r²SCAN+rVV10 predicts that tetragonal (P42/nmc) ZrO2:La,H with La at a cation-site fraction of 3.12% and H at an anion-site fraction of 1.56% (zero external stress, random alloy modelled by one Zr31LaO63H SQS) has a mean Bader charge on La atoms of 2.12 e, a mean Bader charge on Zr atoms of 2.69 e, a mean Bader charge on O atoms of -1.35 e and a mean Bader charge on H atoms of -0.62 e.
r²SCAN+rVV10 predicts that monoclinic (P21/c) Hf0.5Zr0.5O2 with La on 6.25% of the cation sites and W on 3.12% of the cation sites (stress-free, one quasi-random Zr15Hf14La2WO64 cell) has a mean Bader charge on La atoms of 2.14 e, a mean Bader charge on Hf atoms of 2.72 e, a mean Bader charge on Zr atoms of 2.68 e, a mean Bader charge on W atoms of 3.12 e and a mean Bader charge on O atoms of -1.34 e.
r²SCAN+rVV10 predicts that orthorhombic antipolar HfO2 (space group No. 61, Pbca) containing lanthanum on 6.25% of its cation sites and charge-balancing oxygen vacancies on 1.56% of its O sites (in-plane lattice fixed to the polar phase's (111) plane at +1% biaxial strain, most stable orientation of this phase, one Hf30La2O63 special quasirandom structure) has a mean Bader charge on La atoms of 2.14 e, a mean Bader charge on Hf atoms of 2.73 e and a mean Bader charge on O atoms of -1.37 e.
r²SCAN+rVV10 gives monoclinic (P21/c) HfO2 with La on 9.38% of the cation sites and V on 9.38% of the cation sites (stress-free, one quasi-random Hf26La3V3O64 cell) a mean Bader charge on La atoms of 2.14 e, a mean Bader charge on Hf atoms of 2.72 e, a mean Bader charge on V atoms of 2.36 e and a mean Bader charge on O atoms of -1.32 e.